[r²SCAN ΔSCF on r²SCAN+rVV10 geometries] Mo(110), with half a layer of O in threefold hollows (2×1), surface Mo atom (bonded to O and 10 Mo, and to O of the adsorbate; 1.2 Å below the adsorbate-free surface's top heavy atom; one of 2 alike) beside reacted hexafluoroacetylacetone (enol) (split into C5HF6O2 (on Mo) and H (on O)), coverage 0.89 per nm² (remark: its lab check passed, but had no case like this; other products may be lower): BE(Mo 3d5/2) relative to the Fermi edge with single-line experimental calibration = 228.14 eV, ΔBE(Mo 3d5/2) vs. the substrate peak = 0.24 eV, initial-state component of the Mo 3d5/2 binding energy shift with respect to the substrate line = 0.40 eV, final-state relaxation term in BE(Mo 3d5/2) − BE(substrate Mo 3d5/2) = -0.16 eV